- aqueous-phase rupture of the Zr–O linkage in Zr(OH)<sub>3</sub>-OZr(OH)<sub>3</sub>, a cluster mimicking ZrO<sub>2</sub>, by HF<sub>2</sub>⁻ in the presence of NH<sub>4</sub>⁺, explicit solvation by 3 extra waters, 1 molar etchant in preassociated form, bond from metal to entering group formed first: ωB97M-V/SMD//B3LYP-D4 (remark: this method missed its lab check; the metal has fewer neighbors than in many solids, so may react far more easily than its film; the metal may hold too few waters; ωB97M-V's barriers on metals are below measured ones; forms with a further bridge, which can be much lower, were left out) gas-phase electronic component of the free-energy barrier at 25 °C 42.2 kJ mol⁻¹, implicit solvation contribution to the free energy barrier at 25 °C 15.8 kJ mol⁻¹, ZPE contribution to ΔG‡ at 25 °C -6.1 kJ mol⁻¹, thermal enthalpy part of the Gibbs energy barrier at 25 °C 0.8 kJ mol⁻¹, ΔG‡ − ΔH‡ at 25 °C (entropic term, −TΔS‡) -5.0 kJ mol⁻¹
- gas-phase ligand exchange MoCp2Cl2 + SiH3N(CH3)2 → Mo(N(CH3)2)Cp2Cl + SiH3Cl: transition-state theory with Eckart tunneling on ωB97M-V//ωB97X-D3(BJ) (remark: not checked against measurements; part of the path wasn't followed, so the barrier may be higher) log₁₀ of the second-order rate constant (cm³ molecule⁻¹ s⁻¹) in the infinite-pressure limit at 100 °C -36.7, log₁₀ of the second-order rate constant (cm³ molecule⁻¹ s⁻¹) in the infinite-pressure limit at 200 °C -32.6, log₁₀ of the second-order rate constant (cm³ molecule⁻¹ s⁻¹) in the infinite-pressure limit at 300 °C -29.8, log₁₀ of the second-order rate constant (cm³ molecule⁻¹ s⁻¹) in the infinite-pressure limit at 400 °C -27.9
- wurtzite BeO with Zn on 8.33% of the cation sites, stress-free, one quasi-random Be44Zn4O48 cell, lowest unconstrained path found for polarization reversal in 48 formula units: DFT (r2SCAN) (remark: not checked against measurements) activation barrier for ferroelectric switching 50.2 meV per formula unit
- TiB<sub>2</sub> (P6/mmm), AlB<sub>2</sub> prototype, fully relaxed shear in the (0001)[2-1-10] slip system: DFT (r2SCAN) energy increase ΔE relative to the unsheared crystal at 1.4% shear strain 1.4 meV per atom, energy increase ΔE relative to the unsheared crystal at 3.5% shear strain 8.6 meV per atom, energy increase ΔE relative to the unsheared crystal at 7% shear strain 34.0 meV per atom, energy increase ΔE relative to the unsheared crystal at 10.5% shear strain 75.0 meV per atom, energy increase ΔE relative to the unsheared crystal at 14% shear strain 129.6 meV per atom, energy increase ΔE relative to the unsheared crystal at 17.5% shear strain 195.6 meV per atom
- (101) surface of α-cristobalite SiO<sub>2</sub> with 4.9 Q³ silanols/nm², band of the bend of OH bonded to Hf and Si (mixed with the Si-O stretch of OH bonded to Si; bend of OH bonded to Si; the higher in wavenumber of 2 such; 2 modes per cell) at the reacting site before the step Hf-O-H* + InMe3 → Hf-O-InMe2* + CH4 (earlier: HfCl4 binds at O-H and loses Cl as HCl, then H2O replaces the grafted group's Cl with OH, releasing HCl (three times)), cell area 1.6 nm²: r2SCAN+rVV10 (remark: such values missed their lab check in r2SCAN+rVV10) harmonic wavenumber of the lowest mode in the band 996 cm-1, upper end of the band's harmonic frequency range 1015 cm-1, harmonic vibrational frequency for an electric field normal to the surface 996 cm-1, ω<sub>harm</sub> (E ∥ surface) 1005 cm-1
- AlN(0001), with three F for every four top Al atoms, C atom (bonded to 3 H and N; C-N 1.45 Å; one of 6 alike) of intact adsorbed Hf(NMe2)4, coverage 1.00 per nm²: HSE06 ΔSCF on r2SCAN+rVV10 geometries (remark: not checked against measurements; the slab has an unscreened polarization field; partly dissociated, with a bond stretched by over 18%; a bond of the surface opens) C 1s core-level shift (CLS) vs. C bonded to 3 H and N in gas-phase TDMAH, averaged over 8 such atoms 0.36 eV
- reaction Ni(iPr-dad)2* → Ni(CH3CH(CH3)NCHCHNC(CH3)CH3)(iPr-dad)* + H* on Al/Ni-terminated NiAl(110) precovered with 1.8 CH3CH(CH2)CH3 per nm², 1.64 nm² cell, iPr-dad: 1,4-diisopropyl-1,4-diazabutadiene: harmonic transition-state theory on r2SCAN+rVV10//rev-vdW-DF2 (remark: the same calculation in rev-vdW-DF2 missed its lab check on clean surfaces' barriers; any barrier to entering the layer is left out; may be too fast, as any rise to the separated fragments isn't counted) log10 of the reactive sticking coefficient at 300 °C, neglecting site blocking by the layer -2.3
- amorphous In-Zn mixed oxide with a molar In-to-Zn ratio of 1:5, O atom (bonded to 4 Zn; 3.22 Å from the defect) at interstitial H (charge -1; as a hydroxyl; nearest metals Zn at 2.4 Å, Zn at 2.5 Å, Zn at 2.7 Å, Zn at 2.8 Å and In at 2.8 Å): DFT (r2SCAN) (remark: such values missed their lab check; a learned potential made the glass; it may ionize in a larger cell; metals trap two of the electrons, and in HSE06 such forms are almost never as stable as charge +1; includes a lasting rearrangement of the glass) ¹⁷O QCC (C_Q) 2.64 MHz, quadrupolar asymmetry 0.73
- monoclinic Ga<sub>2</sub>O<sub>3</sub>, titanium on the gallium site complexed with an oxygen-site vacancy (Ti<sub>Ga</sub>–V<sub>O</sub>), Ga site with 6 O neighbours at a mean 2.00 Å and O site with 3 Ga neighbours at a mean 1.87 Å, magnetic moment 0 μ_B at q = +1 and 1 μ_B at q = 0: DD-r2SCAN (remark: the pair isn't bound at some charges; the host also self-traps holes; such values missed their lab check) E<sub>em</sub> for hole capture at q = 0 (vertical, if radiative) 2.66 eV, vertical excitation energy from the VBM to the defect level, initial charge state +1 5.03 eV
- polar orthorhombic (Pca21) Hf0.5Zr0.5O2 with Ca on 6.25% of the cation sites and compensating vacancies on 3.12% of the O sites, clamped to the polar phase's (001) plane at +2% biaxial strain, in its own lowest orientation, one quasi-random Hf15Zr15Ca2O62 cell: DFT (LDA) (remark: not checked against measurements) shortest axis of the pseudocubic unit cell 4.943 Å, median of the three pseudocubic lattice parameters 5.102 Å, long-axis lattice parameter of the pseudocubic cell 5.305 Å
- amorphous multicomponent oxide with In, Ga and Zn cations in a mole ratio of 3:1:1, O atom (bonded to 4 In at 2.14 to 2.37 Å), quenched structure 6, no defects: DFT (r2SCAN) (remark: such values missed their lab check; a learned potential made the glass) ¹⁷O QCC (C_Q) -2.92 MHz, quadrupolar asymmetry 0.22
- diamond cubic Si, cobalt interstitial (Co<sub>i</sub>), charge 0, spin 1/2, about D3d symmetry, nucleus: Si with 4 Si at 2.36 to 2.37 Å, 3.52 Å from the atom with the most spin, mean of 2 alike: PBEsol on HSE06 geometries (remark: not HSE06's ground state; another electronic state than HSE06's; not a gapped ground state in this method) N↑ − N↓ in the atom's Voronoi cell -0.001 electrons
- baddeleyite (ZrO<sub>2</sub>), germanium on the zirconium site complexed with germanium on the zirconium site (Ge<sub>Zr</sub>–Ge<sub>Zr</sub>), charge state -1, total spin 1/2, approximate point group C1: DD-PBE0 on HSE06 geometries (remark: this charge is never the stable one) total spin population on the Ge atoms 0.48 electrons, total spin population on the O atoms 0.48 electrons, total spin population on the Zr atoms 0.04 electrons
- gaseous SiCl2(iPr-amd), name: dichloro(N,N'-diisopropylacetamidinato)silicon: ωB97M-V//ωB97X-D3(BJ) (remark: not checked against measurements) IE_ad 4.47 eV
- amorphous Ga-Zn mixed oxide with a molar Ga-to-Zn ratio of 1:2, Ga atom (bonded to 4 O; 3.86 Å from the defect) at an O vacancy holding one H (charge +1; as H on metal; the missing O was bonded to 2 Ga and 1 Zn; nearest metals Ga at 2.1 Å, Zn at 2.3 Å, Ga at 2.4 Å, Ga at 3.0 Å and Zn at 3.2 Å): HSE06 on r2SCAN geometries (remark: such values missed their lab check; a learned potential made the glass; includes a lasting rearrangement of the glass) ⁷¹Ga quadrupole coupling C_Q (eQV_zz/h) 22.9 MHz
- the reaction H2* → 2 H* on Mo(110) precovered with 3.6 PF3 per nm², 1.12 nm² cell: harmonic transition-state theory on optB88-vdW//rev-vdW-DF2 (remark: the same calculation in rev-vdW-DF2 missed its lab check on clean surfaces' barriers; any barrier to entering the layer is left out) log10 of the reactive sticking coefficient at 300 °C, neglecting site blocking by the layer 0.0
- O vacancy with added 2 F near the interface of SiO2 on Si0.75Ge0.25(001) strained to Si, within Si<sub>0.75</sub>Ge<sub>0.25</sub>, 0.3 Å from interface no. 1: DFT (r2SCAN) (remark: one site in one model; includes a wider rearrangement of the stack; not checked against measurements) binding energy (positive if bound) relative to 2 separate atoms of interstitial F 8.4 Å into the Si0.75Ge0.25 (Fermi level at the VBM of Si0.75Ge0.25) 4.22 eV, binding energy (positive if bound) relative to 2 separate atoms of interstitial F 8.4 Å into the Si0.75Ge0.25 (Fermi level at mid-gap of Si0.75Ge0.25) 4.79 eV, binding energy (positive if bound) relative to 2 separate atoms of interstitial F 8.4 Å into the Si0.75Ge0.25 (Fermi level at the CBM of Si0.75Ge0.25) 4.44 eV
- a free-standing (001) film of 6 cation layers cut from antipolar orthorhombic (Pbca) HfO2, indexed on a 10.0 × 5.2 × 5.0 Å cell, bare, doped with 2 Al for Hf and 1 O vacancy per 52 Å² cell, dopants in the middle layers: r2SCAN on r2SCAN+rVV10 geometries (remark: not checked against measurements; the doped film is only metastable) solution energy relative to corundum and monoclinic HfO<sub>2</sub> 1.392 eV per Al, size of the change in the vacuum-level discontinuity caused by doping 0.42 eV
- InGaZnO<sub>4</sub> (amorphous, OH coverage 6.9 nm⁻²), reaction O-H* + ZnMe2 → O-ZnMe* + CH4 (first ligand exchange), 1.16 nm² supercell: transition-state theory on r2SCAN+rVV10 (remark: this method missed its lab check on barriers; one patch of a glass that a learned potential made) decadic logarithm of the rate of passage over the barrier (s⁻¹ per empty site) starting from gas at 1 Torr and 400 °C 4.4, log10(k<sub>f</sub>/s⁻¹) at 100 °C starting from the adsorbed pre-reaction complex 5.7, log10(k<sub>f</sub>/s⁻¹) at 200 °C starting from the adsorbed pre-reaction complex 7.1, log10(k<sub>f</sub>/s⁻¹) at 300 °C starting from the adsorbed pre-reaction complex 8.1, log10(k<sub>f</sub>/s⁻¹) at 400 °C starting from the adsorbed pre-reaction complex 8.8
- F-covered Ag(100) at a coverage of 0.8 F atoms/nm², starting from the clean surface, reaction F(g) → F(surface), 1.33 nm² surface cell: rev-vdW-DF2//r2SCAN+rVV10 (remark: r2SCAN+rVV10 missed its lab check) mean energy of reaction for building up this coverage from zero -3.84 eV
- clean Cu(111), O atom (bonded to C and Si; one of 2 alike) of intact adsorbed SiPh(OMe)3, adsorbate coverage of 0.67 per nm²: PBEsol ΔSCF on r2SCAN+rVV10 geometries (remark: not checked against measurements; the hole is probably overscreened in this small cell; a charge-transfer final state, so the main line may lie higher) core-level O 1s binding-energy shift (relative to O bonded to C and Si in gaseous SiPh(OMe)3, after adding the adsorbate-free surface's work function) 0.15 eV
- clean Al(111), ordered monolayer of the sulfonic acid C18H38O3S (R-SO3H → RSO3* + ½ H2, R = octadecyl), grafting density 3.63 molecules/nm², 1 per simulation cell: BEEF-vdW on rev-vdW-DF2 geometries (remark: not checked against measurements) WF of the uncoated surface 4.29 eV
- gas-phase dissociative electron attachment e⁻ + TiCl3(dmae) → TiCl3 + dmae⁻, dmae: 2-dimethylaminoethoxo: r2SCAN-D4//ωB97X-D3(BJ) (remark: not checked against measurements) thermodynamic threshold energy at 0 K 2.83 eV
- polar orthorhombic (Pca21) HfO2 with Y on 6.25% of the cation sites and P on 6.25% of the cation sites, stress-free, one quasi-random Hf28Y2P2O64 cell, single domain, axis 1 the long one and 3 along the polarization as counted from fluorite: DFT (r2SCAN) (remark: not checked against measurements) elastic tensor component C<sub>44</sub> 58 GPa, elastic tensor component C<sub>55</sub> 43 GPa, elastic tensor component C<sub>66</sub> 78 GPa